Simulation summary

Task: estimate the r2SCAN+D3(BJ) result for a freestanding sheet of monoclinic gallium(III) selenide (Ga$_{2}$Se$_{3}$) (No. 12) (1-layer).
Answer: electron effective mass 0.21 m_0

Task: estimate the mTASK result for Cs3K2NaP3H3 (R3).
Answer: electron effective mass 0.62 m_0

Q: What does r²SCAN give for tetragonal VGeO$_{4}$ (No. 109) (remark: doubtful)?
A: The electron effective mass is 2.55 m_0.

Task: estimate the r²SCAN result for rhombohedral W$_{3}$TeO$_{12}$ (No. 148) (remark: doubtful).
Answer: electron effective mass 0.72 m_0

Q: What does DFT-LDA give for orthorhombic RbKCuAs (No. 40)?
A: The electron effective mass is 0.26 m_0.

Task: estimate the r²SCAN result for rhombohedral ordered Mg$_{0.2}$Cd$_{0.2}$Zn$_{0.6}$Te (No. 160).
Answer: electron effective mass 0.12 m_0

Q: What does r²SCAN give for tetragonal Sr$_{4}$PbS$_{5}$ (No. 87) (remark: doubtful)?
A: The electron effective mass is 0.46 m_0.

Task: estimate the rev-vdW-DF2 result for SnPS3 (R-3) (remark: doubtful).
Answer: electron effective mass 0.38 m_0

Task: estimate the rev-vdW-DF2 result for orthorhombic ordered AuAl$_{0.5}$Ga$_{0.5}$S$_{2}$ (No. 23).
Answer: electron effective mass 0.33 m_0

Q: What does r²SCAN give for tetragonal Na$_{2}$BaSiSe$_{4}$ (No. 121)?
A: The electron effective mass is 0.45 m_0.

Q: What does r²SCAN give for ZnIn2Se2S2 (Cmm2)?
A: The electron effective mass is 0.17 m_0.

Q: What does rev-vdW-DF2 give for monoclinic ordered BiSe$_{1.75}$S$_{0.25}$ (No. 8) (remark: doubtful)?
A: The electron effective mass is 0.22 m_0.

Task: estimate the DFT-LDA result for BaMgSeSO8 (R3).
Answer: electron effective mass 0.70 m_0

Task: estimate the r2SCAN+D3(BJ) result for trigonal InSbSSe$_{2}$ (No. 156).
Answer: electron effective mass 0.18 m_0

Q: What does rVV10 give for trigonal ZrP$_{2}$O$_{6}$F$_{2}$ (No. 164) (remark: doubtful)?
A: The electron effective mass is 1.08 m_0.

Q: What does r²SCAN give for Cs6GaBAs4 (C2)?
A: The electron effective mass is 0.37 m_0.

Task: estimate the r2SCAN+rVV10 result for tetragonal Na$_{2}$CdSiSe$_{4}$ (No. 121) (remark: doubtful).
Answer: electron effective mass 0.22 m_0

Q: What does HSE give for monoclinic In$_{3}$SbS$_{6}$ (No. 11)?
A: The electron effective mass is 0.44 m_0.

Task: estimate the r²SCAN result for orthorhombic K$_{2}$PtTe$_{2}$ (No. 71) (remark: doubtful).
Answer: electron effective mass 0.40 m_0

Task: estimate the r2SCAN+rVV10 result for monoclinic Tl$_{2}$SnF$_{2}$Br$_{4}$ (No. 12).
Answer: electron effective mass 0.61 m_0

Task: estimate the GGA-PBEsol result for monoclinic ordered Mg$_{0.5}$Zn$_{0.25}$Hg$_{0.25}$Se (No. 8).
Answer: electron effective mass 0.11 m_0

Task: estimate the r²SCAN result for LiAg3Lu4Te8 (P-3m1).
Answer: electron effective mass 0.50 m_0

Task: estimate the r2SCAN+rVV10 result for tetragonal Zr$_{2}$Ni$_{2}$InSb (No. 122) (remark: doubtful).
Answer: electron effective mass 0.54 m_0

Task: estimate the rVV10 result for a sheet of SiSe2 (P-4m2) (1 layer).
Answer: electron effective mass 0.25 m_0

Task: estimate the DFT-LDA result for CsKO (C2/m).
Answer: electron effective mass 0.40 m_0

Q: What does BEEF-vdW give for tetragonal K$_{5}$HBr$_{4}$ (No. 139)?
A: The electron effective mass is 0.46 m_0.

Q: What does GFN1-xTB (tight binding) give for tetragonal B$_{4}$P$_{3}$Sb (No. 121)?
A: The electron effective mass is 0.59 m_0.

Q: What does PBEsol+D3 give for a freestanding sheet of monoclinic LuInI$_{6}$ (No. 5) (1-layer)?
A: The electron effective mass is 0.85 m_0.

Task: estimate the r²SCAN result for monoclinic ordered Sn$_{0.4}$Ge$_{0.6}$S$_{0.2}$Te$_{0.7}$Se$_{0.1}$ (No. 6) (remark: doubtful: the gap is so narrow that the bands may be inverted).
Answer: electron effective mass 0.10 m_0

Task: estimate the HSE result for CsRbScAgF6 (R3).
Answer: electron effective mass 0.57 m_0

Q: What does r2SCAN+D3(BJ) give for a freestanding sheet of rhombohedral tin disulfide (SnS$_{2}$) (No. 166) (1-layer)?
A: The electron effective mass is 0.37 m_0.

Q: What does r2SCAN+rVV10 give for a freestanding sheet of orthorhombic lead(II) oxide (PbO) (No. 62) (1-layer)?
A: The electron effective mass is 0.33 m_0.